Computed values

InTiTaO6 (space group P21/c, monoclinic)
functional: r2SCAN
crystal density: 7.05 g/cc
decomposition energy ΔEd (compound minus competing phases): 10 meV per atom
cohesive energy: 6.42 eV/atom